| Crystal | System | Method | Remark | Electrostatic potential offset Δφ of the upper layer relative to the lower (averaged over atomic positions) [mV] |
|---|---|---|---|---|
| 2-QL In2Te3 film (α-In2Se3 prototype) with AbBcA–BaCcB stacking and an octahedral–octahedral interface | sites lettered from the bottom, anions in capitals | HSE06 on r²SCAN+rVV10 geometries | not checked against measurements; a layer's own planes slip at some shifts, so it may keep its form only by symmetry | 45.3 |
| 2-QL In2S3 film (α-In2Se3 prototype) with AbBcA–BaCcB stacking and an octahedral–octahedral interface | at -2% biaxial strain, sites lettered from the bottom, anions in capitals | rev-vdW-DF2 with spin-orbit coupling | not checked against measurements; a layer's own planes slip at some shifts, so it may keep its form only by symmetry | 12.9 |